NbWGe$_{2}$Si$_{2}$ (No. 12) by HISS -> volume per atom 14 Å3/atom
Cd2Zn4S3Se3 (P3m1) by r2SCAN -> lowest ω$_{opt}$(Γ) (< 0 if imaginary) 27.57 cm⁻¹
Mg-Hf-Zr-In compound Mg$_{6}$Hf$_{2}$ZrIn$_{3}$ (No. 12) by PBEsol -> electronic DOS in a window of about ±0.4 eV centered on the Fermi energy 0.448 states/eV per atom
CdLa$_{2}$SiO$_{6}$ (No. 148), cell parameters taken from MgLa$_{2}$SiO$_{6}$ by PBEsol -> computed direct gap E$_{g}$,dir 4.505 eV